First-principles data

Compound & Space group & System & Method & Remark & e²qQ/h for ⁶⁹Ga [MHz] & Spin density integrated over the atom's Voronoi cell [electrons] \\
\hline
wurtzite GaN & P63mc & Sn on Ga's site next to interstitial H, charge +1, spin 1/2, about Cs symmetry, nucleus: Ga with 4 N at 1.93 to 1.96 Å, 3.23 Å from the atom with the most spin, mean of 2 alike & PBEsol on HSE06 geometries & this charge is never the stable one & -7.24 & 0.002 \\